Simulation summary

| Crystal | Space group | System | lab value | Functional | Remark | Maximum zone-center phonon frequency (no LO-TO splitting) [cm^-1] |
|---|---|---|---|---|---|---|
| zincblende aluminum monophosphide | No. 216 | [110]–[001] shear strain: +3% | unstrained AlP (sphalerite, F-43m): zone-centre TO phonon 439 cm⁻¹ (298 K) | r2SCAN | without LO-TO splitting | 444 |
| PbBrI | R-3m | at 1 GPa | - | r2SCAN+D3(BJ) | without LO-TO splitting | 141 |
| monoclinic sodium ozonide (NaO3) | No. 4 | P = 5 GPa | - | r2SCAN | without LO-TO splitting | 1098 |
| rhombohedral Ca2AuO2Cl | No. 166 | - | - | PET-MAD-S 1.6 (machine-learned potential) | without LO-TO splitting | 614 |
| tetragonal Mg2PdSi2 | No. 127 | - | - | PET-OMAD-S (machine-learned potential) | without LO-TO splitting | 422 |
| tetragonal Sc3Pd2Ag | No. 123 | - | - | HSE06 | without LO-TO splitting | 263 |
| rhombohedral CsLi2BiBr6 | No. 148 | +1% (10-10) biaxial strain | - | r2SCAN | without LO-TO splitting | 244 |
| tetragonal ordered Mg0.5Zn0.5Se | No. 122 | - | - | PBEsol | without LO-TO splitting | 290 |
| cubic NaCdIrH6 | No. 216 | - | - | BLYP+D3(BJ)+SOC | without LO-TO splitting | 2097 |
| hexagonal SrNi2In3 | No. 191 | - | - | PBEsol | without LO-TO splitting | 226 |
| Ba2LiO3 | Immm | - | - | HSE06 | without LO-TO splitting | 404 |
| AlVO4 | C2/m | - | - | r2SCAN | without LO-TO splitting | 1008 |